Computed values

| compound | system | method | result |
|---|---|---|---|
| AlN (wurtzite), Y content 33.3% of cation sites | (0001) film, +2% biaxial strain, one Al32Y16N48 SQS | r2SCAN+rVV10 | mean BEC of Al perpendicular to c 2.63 e; mean Z*33 of Al (3 ∥ c) 2.74 e; mean BEC of Y perpendicular to c 3.15 e; mean Z*33 of Y (3 ∥ c) 3.42 e; mean BEC of N perpendicular to c -2.80 e; mean Z*33 of N (3 ∥ c) -2.97 e |
| wurtzite AlN with Be on 8.33% of the cation sites and Si on 8.33% of the cation sites | stress-free, one quasi-random Al40Be4Si4N48 cell | r2SCAN+rVV10 | mean BEC of Al perpendicular to c 2.54 e; mean Z*33 of Al (3 ∥ c) 2.70 e; mean BEC of Be perpendicular to c 1.79 e; mean Z*33 of Be (3 ∥ c) 1.88 e; mean BEC of Si perpendicular to c 3.09 e; mean Z*33 of Si (3 ∥ c) 3.23 e |
| wurtzite-type AlN with calcium substituted on 8.33% and zirconium on 8.33% of the cation sites | (0001) film, +2% biaxial strain, one Al40Ca4Zr4N48 SQS | r2SCAN+rVV10 | mean BEC of Al perpendicular to c 2.59 e; mean Z*33 of Al (3 ∥ c) 2.75 e; mean BEC of Ca perpendicular to c 2.12 e; mean Z*33 of Ca (3 ∥ c) 2.35 e; mean BEC of Zr perpendicular to c 3.80 e; mean Z*33 of Zr (3 ∥ c) 4.32 e |
| AlN (wurtzite), In content 33.3% of cation sites | (0001) film, +2% biaxial strain, one Al32In16N48 SQS | r2SCAN+rVV10 | mean BEC of Al perpendicular to c 2.59 e; mean Z*33 of Al (3 ∥ c) 2.71 e; mean BEC of In perpendicular to c 2.72 e; mean Z*33 of In (3 ∥ c) 2.95 e; mean BEC of N perpendicular to c -2.64 e; mean Z*33 of N (3 ∥ c) -2.79 e |